{"compound": "Mo2GaC MAX phase", "method": "HSE06", "volume [Å³ per atom]": 13.1}
{"compound": "trigonal TlBiCl6", "space_group": "P312", "system": "on the lattice of InBiCl6", "method": "rVV10", "lowest optical phonon at the zone centre (negative if imaginary) [cm⁻¹]": 29.16}
{"compound": "trigonal LaAl2Si2", "space_group": "P-3m1", "system": "on the lattice of MgAl2Si2", "method": "WC", "density of states within about 0.2 eV of the Fermi level [states/eV per atom]": 0.353}
{"compound": "monoclinic Ca2HfZrAs4", "space_group": "P2/m", "method": "vdW-DF2", "density of states within about 0.2 eV of the Fermi level [states/eV per atom]": 0.128}
{"compound": "CuSiSO2", "space_group": "Pmc21", "method": "rVV10", "density of states within about 0.2 eV of the Fermi level [states/eV per atom]": 0.342, "spin polarisation near the Fermi level [%]": -58.97}
{"compound": "trigonal LaAuZnSb2", "space_group": "P3m1", "method": "vdW-DF3-opt2", "formation energy [eV per atom]": -0.56}
{"compound": "monoclinic AgCuGa2S2Te2", "space_group": "C2", "method": "PBEsol", "volume [Å³ per atom]": 23.6}
{"compound": "BaB2GeO6", "space_group": "R-3", "system": "-0.75% uniaxial strain along [0001]", "method": "MACE-MPA-0 (machine-learned potential)", "energy relative to the unstrained cell [meV/atom]": 0.144, "uniaxial stress, positive in tension [GPa]": -0.506}